Computed values

- Pd12In3Sb (space group P4/mmm), neutral Pd vacancy (site 1 of 5), 32-atom cell: HISS DOS near E_F (about ±0.4 eV) 0.289 states/eV per atom
- GaGePt₂Y (space group P4/nmm), (100) surface plane, 8.3 Å thick: HSE06 hybrid DFT computed bandgap energy 0.0 eV
- F₆MgMo (space group C2/m), 2D sheet, 1 monolayer: HSE06+D3 avg. NN distance r_NN 1.958 Å, thickness between the outermost atoms 2.446 Å, lattice parameter a 6.263 Å
- MoNbW₄ (space group Amm2): PET-MAD-S 1.6 (machine-learned potential) formation energy per atom 0.0 eV atom⁻¹